Computed values

When BiSn₂Au₆Sb₃ (space group No. 38) is calculated with DFT-r2SCAN, the bulk modulus B0 is 81 GPa.

We ran DFT-PBEsol on Mg substituting for W in scheelite-type BaWO4 (space group I41/a) (25% Mg) (remark: doubtful: this method may have relaxed the cell to another structure than the given one) and found that its largest local spin magnetic moment μ_spin is 0.899 Bohr magnetons.

When GaBiO₃ (space group No. 26) is calculated with DFT-r2SCAN, the effective mass of electrons is 0.43 m₀.

When the (110) In₄Ag surface (space group No. 87) (d_slab = 4.9 Å) is calculated with DFT-HSE06, the work function Φ is 4.32 eV.

We ran r2SCAN+rVV10 on Ge2MnSe4 (space group R-3m) and found that its near-Fermi-level density of states (DOS, window half-width ≈ 0.4 eV) is 0.340 states/eV per atom and its largest local spin magnetic moment μ_spin is 3.938 Bohr magnetons.

When MnFe4Co2 (space group R3m) is calculated with SevenNet-0 (machine-learned potential), the Voigt–Reuss–Hill shear modulus is 52.23 GPa, the VRH Young's modulus is 135.8 GPa, the elastic stiffness coefficient c11 is 226.5 GPa, the elastic stiffness coefficient c12 is 68.57 GPa, the elastic stiffness coefficient c13 is 29.16 GPa and the elastic stiffness coefficient c33 is 312.4 GPa.

We ran DFT-HSE06 on the (100) surface of Sc4Zr5 (space group I4/mmm) (9.5 Å film) and found that its near-Fermi-level density of states (DOS, window half-width ≈ 0.2 eV) is 0.975 states/eV per atom.

When the (100) ZnLiKTe₂ surface (space group No. 119) (d_slab = 4.3 Å) is calculated with PET-OMat-S (machine-learned potential), the specific surface energy is 0.20 J m⁻².